{"formula": "F at the Σ5 (310)[001] symmetric tilt grain boundary in fcc Ir", "case": "substituting for Ir 1.2 Å from the boundary plane, one solute atom per 0.94 nm²", "xc": "r2SCAN", "remark": "this method missed its lab check", "segregation energy from substitutional solution in bulk iridium (negative when the solute is bound) [eV]": -1.05}